DFT results

With GGA-PBE, we obtain for cubic Bi2PdY2 in Pn-3m a volume of 29.0 Å³ per atom.
With r²SCAN, we obtain for tetragonal Pd3Sb in I4/mcm a volume of 16.6 Å³ per atom.
Calculations on monoclinic VTiAgSe4 in P2/m with r2SCAN+rVV10 yield a volume of 21.2 Å³ per atom.
Calculations on monoclinic Th2AsON in P2/m with HSE yield a volume of 19.7 Å³ per atom.